Within PBEsol+SOC, Sn2Y (Cmcm) is found to have a phonon energy at 50% accumulation of the 77 K electrical resistivity of 11 meV.